DD-RSH-CAM predicts that an O_Si center in FeSi-type RuSi has a d_min(O–Ru), q = 0 of 1.99 angstrom and a Δr(O) from the lattice site, q = 0 of 0.50 angstrom.